Calculations on the reaction O-AlCl2* + N2H4 → O-AlCl(NHNH2)* + HCl (co-reactant's ligand exchange; following O-H* + AlCl3 → O-AlCl2* + HCl; the grafted Al is bonded to one O and one OH of the surface) on α-cristobalite SiO₂(101) with a single-silanol surface concentration of 4.9 × 10¹⁴ cm⁻² (lateral cell size 1.63 nm²) with HSE06-D3(BJ)//r2SCAN+rVV10 with a CCSD(T) cluster correction (remark: r2SCAN+rVV10 missed its lab check on barriers; the products lie above the transition state; the saddle covers only part of the step) yield an activation barrier (from the adsorbed state) of 1.53 eV, a transition-state energy (relative to the separated reactants) of 0.33 eV and an overall barrier (largest rise from any state to a later one, desorption included) of 1.84 eV.